Simulation summary

We ran DFT (PBE) on SnTi₂Ba₃O₉ in P4/mmm (P = 4 GPa) and found that its average volume per atom is 13.2 A^3/atom.